| Compound | Space group | Case | Theory | Result |
|---|---|---|---|---|
| (111) IrIn3 surface | P4_2/mnm | - | RPBE | CO adsorption energy (RPBE) -1.68 eV; COOH adsorption energy (RPBE) -0.82 eV; CO adsorption energy minus COOH adsorption energy using the RPBE functional -0.86 eV |
| (20-1) Rh3Te4 surface | C2/m | - | RPBE | CO adsorption energy (RPBE) -1.01 eV; COOH adsorption energy (RPBE) -0.01 eV; CO adsorption energy minus COOH adsorption energy using the RPBE functional -1.00 eV |
| ZrNiAl | P-62m | (11-21) surface | RPBE | CO adsorption energy (RPBE) -1.64 eV |
| Mo3S4 | R-3 | (10-11) surface | RPBE | CO adsorption energy (RPBE) -1.10 eV |